Calculated properties

At the hybrid DFT (HSE06) level, MgCo₁₆Ge₇O₃₂ (Cm) shows a volume of 10.3 Å³/atom.